Computed values

- amorphous In-Ga oxide (In:Ga = 1:5), In atom (bonded to 6 O at 2.11 to 2.32 Å), defect-free, quenched sample 4: LAK on r2SCAN geometries (remark: such values missed their lab check, which had only other elements; a learned potential made the glass) ¹¹⁵In quadrupolar coupling constant C_Q -215 MHz
- chlorine-passivated germanium (001) surface with 2×1 periodicity, neutral Pb atom on Ge's site, 1.28 nm² supercell: HSE06-D3(BJ)//r2SCAN+rVV10 (remark: r2SCAN+rVV10 missed its lab check) energy change on moving the atom from the ninth to the sixth layer -0.01 eV
- hydroxylated wurtzite ZnO(0001) (5.6 bridging OH/nm²), F atom (bonded to Zn of the surface) of intact adsorbed ClF3, 0.92 nm⁻² coverage: r2SCAN ΔSCF on r2SCAN+rVV10 geometries (remark: its lab check passed, but had no case like this; the slab has an unscreened polarization field; partly dissociated, with a bond stretched by over 18%; the slab's own field lowers the top's lines by roughly 0.2 eV against the substrate's; at best metastable, as a reacted form is lower; a bond of the surface opens) binding energy E_b of the fluorine 1s level with respect to the vacuum level of the surface without adsorbates (calibrated to one measured line) 686.94 eV
- diamond cubic elemental silicon (#227), Bi(Si)-Clᵢ associate, overall spin moment 1 μB when the defect charge is +1, 0 μB when it is 0: HISS (remark: it has rearranged away from the named sites; one charge is never the lowest (negative U); the pair isn't bound at some charges; such barriers missed their lab check, and real ones can be far lower) electron capture barrier from Marcus theory (initial charge state +1) 0.58 eV, Marcus barrier for hole capture in charge state 0 0.41 eV
- N dangling bond (backed by two Si) near the interface of Si3N4 on GaN(1-100), z = 1.5 Å into amorphous Si₃N₄, with z = 0 at interface 1: HSE06 (remark: one site in one model) total spin moment in charge state 0 1 μB, shortest bond distance from the N atom, to a neighbouring Si, charge state 0 1.689 Å, IAO atomic charge of N for the defect in charge state 0 -0.84 e, maximum Hirshfeld spin moment on a single atom (N), charge state 0 0.59 μB
- a single Al adatom at an A step (with a square microfacet) of Hf(0001): transition-state theory on r2SCAN+rVV10 with PBEsol's prefactor (remark: this method missed its lab check on barriers; the slab's magnetism may be an artefact; the prefactor is assumed, and may be tenfold off) k_ex,down per path (T = 25 °C) 18000 s⁻¹, k_ex,down per path (T = 100 °C) 920000 s⁻¹, k_ex,down per path (T = 250 °C) 8.2e+07 s⁻¹, k_ex,down per path (T = 400 °C) 1e+09 s⁻¹
- gaseous 1-C4F8, name: octafluoro-1-butene: binary-encounter-Bethe (BEB) theory on G0W0 levels//ωB97X-D3(BJ) (remark: not checked against measurements) total ionisation cross section σ_ion for 100 eV electrons 14.9 Å², total ionisation cross section σ_ion for 200 eV electrons 13.9 Å², total ionisation cross section σ_ion for 500 eV electrons 9.27 Å², total ionisation cross section σ_ion for 1000 eV electrons 5.93 Å²
- sinoite (disilicon dinitride oxide), Al(Si)-B(Si) associate, charge -1, spin 1/2, about C1 symmetry, nucleus: O with 1 B at 1.46 Å and 1 Si at 1.61 Å, 2.42 Å from the atom with the most spin: PBEsol on HSE06 geometries a_iso(¹⁷O) -17.3 MHz, A_dip(¹⁷O) (A∥ = A_iso + 2A_dip) -9.68 MHz, ¹⁷O C_Q -5.79 MHz, spin density integrated over the atom's Voronoi cell 0.059 electrons
- the aqueous cleavage of the Si-C bond of Si(OSiH3)2(OH)-CH3 (a cluster model of a low-k organosilicate) by NH2O⁻, 3 further explicit waters, etchant at 1 mol/L, associative path: r2SCAN-D4/SMD//B3LYP-D4 (remark: this method missed its lab check; B3LYP-D4 and ωB97M-V disagree, so the saddle may be misplaced) ΔG‡ at 25 °C (maximum rise in G from the reactants or any prior minimum) 137.3 kJ mol⁻¹, common logarithm of the transition-state theory (TST) rate per bond per second in 1 molar etchant at 25 °C -11.3
- amorphous GaZnO_x (Ga/Zn = 1/2), Zn atom (bonded to 4 O; 3.77 Å from the defect) at an O vacancy with one H 2.8 Å away (charge -1; as H on metal; the missing O was bonded to 3 Ga; the metals nearest to the vacant site are Ga at 1.5 Å, Ga at 1.6 Å, Ga at 2.5 Å, Zn at 3.3 Å and Zn at 3.7 Å): r²SCAN (remark: not checked against measurements; a learned potential made the glass; metals trap two of the electrons, and in HSE06 such forms are almost never as stable as charge +1; without the cell's charged background, about 0.2 eV higher per unit of positive charge; with the core hole its sign may differ) Zn 1s binding energy shift in the initial-state approximation, relative to the Zn mean in the pristine film -0.12 eV, initial-state contribution to the Zn 1s binding energy shift, referenced to the same atom with no defect present 0.15 eV
- diffusion of the interstitial F along the coincidence interface of Si-terminated CoSi2(111) with β-Si3N4(0001), commensurate 4:1 interface supercell, rotated 0°, Si₃N₄ strained -1.2%/-1.2%: RPBE (remark: the same calculation in r2SCAN missed its lab check; an idealized interface; some host atoms leave their sites in the lowest form; depends on the coverage, as the cell is narrow) minimum migration barrier over directions, relative to the bulk value -0.05 eV, migration barrier in the easiest direction minus the bulk's, plus the segregation energy -1.65 eV
- hydroxylated hexagonal La2O3(0001), with 10.0 OH per nm², O atom (bonded to H and C, and to La of the surface; donating an H bond to O) of intact adsorbed hexafluoroacetylacetone (enol), coverage 0.83 per nm²: r2SCAN ΔSCF on r2SCAN+rVV10 geometries (remark: not checked against measurements; one of several forms of this termination; the surface is metastable, as it has a lower form; a bond of the surface opens) initial-state part of the O 1s shift (relative to O bonded to H and C in gaseous Hhfac) -3.02 eV